formula & symmetry & case & functional & remark & complete disordering temperature (MLIP-based cluster expansion, scaled to DFT) [K] \\
\hline
Pd8CuSb2 & Immm, no. 71 & pair: Cu Pd & PET-MAD scaled to r2SCAN, in a cluster expansion on structures that the potential relaxed and DFT didn't & or higher & 4000 \\